1. three-step thermal ALD cycle (Ni(CH2CHCH2)Cp / AlCl3 / H2) depositing Ni2Al3 on Al-terminated Ni2Al3(10-11), doses: 10 Pa for 2 s then 100 Pa for 10 s then 100 Pa for 10 s, with 5 s purges: a mean-field microkinetic model on RPBE//rev-vdW-DF2 (worse than guessing on published processes) (remark: this model missed its lab check; growth from the precursor alone may be false; the model has no sink for the precursor's carbon, so any that stays limits growth; no growth of Ni2Al3, with solid C favoured; that may be false, as this functional puts deposition too far uphill) net growth per cycle of aluminum at a deposition temperature of 300 °C -0.023 atoms/nm², net growth per cycle of nickel at a deposition temperature of 300 °C -0.015 atoms/nm²
2. thermal ALD of CuAl2 on Al/Cu-terminated θ-CuAl2(101) from [CuI]3, then Al(C2H5)3, doses: 10 Pa for 2 s then 100 Pa for 10 s, with 5 s purges: a mean-field microkinetic model on RPBE//rev-vdW-DF2 (worse than guessing on published processes) (remark: this model missed its lab check; growth may be false or begin too cold, as the functionals may put it too far downhill; growth from the precursor alone may be false; saturation is unsure, as dense layers rebuild the surface; unlimited, CVD-like growth from an endless supply of gas, off the film's composition; the co-reactant alone keeps depositing its own metal) net growth per cycle of aluminum at a deposition temperature of 400 °C 3.7 atoms/nm², net growth per cycle of copper at a deposition temperature of 400 °C 26 atoms/nm²
3. thermal ALD of CuAl on Al/Cu-terminated η2-CuAl(001) (axes b < c < a) from Cu(acac)2, then Al(C2H5)3, doses: 10 Pa for 2 s then 100 Pa for 10 s, with 5 s purges, acac: acetylacetonate: a mean-field microkinetic model on rev-vdW-DF2 (worse than guessing on published processes) (remark: this model missed its lab check; growth from the precursor alone may be false; the precursor already loosens a ligand as it lands; the model has no sink for the precursor's carbon, so any that stays limits growth; saturation is unsure, as dense layers rebuild the surface; no growth of CuAl, with solid C favoured; that may be false, as this functional puts deposition too far uphill; the co-reactant alone keeps depositing its own metal; not yet steady) net growth per cycle of aluminum at a deposition temperature of 400 °C 0.014 atoms/nm², net growth per cycle of copper at a deposition temperature of 400 °C 0.031 atoms/nm²